First-principles data

hexagonal TaWC2 (11-20) (space group No. 187), 4.4-Å-thick slab
functional: HSEsol
near-Fermi-level density of states (DOS, window half-width ≈ 0.2 eV): 0.294 states/eV per atom